Calculated properties

According to DFT (PBE), trigonal CdZnS2 [P3m1] ((0001) plane strained biaxially by +1.5%) has a volume of 23.5 Å³/atom.

At the DFT (PBEsol) level, tetragonal Ta3Nb2Ru5 [P4/mmm] ((110) plane strained biaxially by -2%) shows a strain normal to the (110) plane of 2.488 %.